luzonite Ga3AlAs4 (P-43m), barium-on-gallium substitution (Ba_Ga), atomically ordered alloy by DD-RSH-CAM → minimum Ba–As interatomic distance in charge state +1 2.88 angstrom, magnitude of the Ba displacement from its lattice site for defect charge +1 1.06 angstrom, minimum Ba–As interatomic distance in charge state 0 2.94 angstrom, magnitude of the Ba displacement from its lattice site for defect charge 0 0.94 angstrom, minimum Ba–As interatomic distance in charge state -1 2.96 angstrom, magnitude of the Ba displacement from its lattice site for defect charge -1 0.73 angstrom